a free-standing (001) film of 2 cation layers cut from polar orthorhombic (Pca21) ZrO2 (polar axis c, with 2 × (O replaced by 2 F) on each face per 27 Å² cell, faces named by its polarization as cut) was studied in LDA on r2SCAN+rVV10 geometries (remark: not checked against measurements), where its E(parent bulk) − E(monoclinic P21/c bulk) equals 40.1 meV per cation.
Within r2SCAN on r2SCAN+rVV10 geometries, a free-standing (112) slab of tetragonal (P42/nmc) HfO<sub>2</sub> with 8 cation layers (uncapped and unpassivated, modeled in a 1×2 cell, hkl referred to a 3.6 × 3.6 × 5.2 Å unit cell) (remark: not checked against measurements) is found to have an E(parent bulk) − E(monoclinic P21/c bulk) of 147.5 meV per cation.
a free-standing (112) slab of tetragonal (P42/nmc) Hf<sub>0.5</sub>Zr<sub>0.5</sub>O<sub>2</sub> with 3 cation layers (Miller indices refer to a 3.6 × 3.6 × 5.2 Å cell, alternating Hf and Zr planes, clean surfaces, symmetry-constrained) was studied in r2SCAN on r2SCAN+rVV10 geometries (remark: not checked against measurements), where its E(parent bulk) − E(monoclinic P21/c bulk) equals 114.1 meV per cation.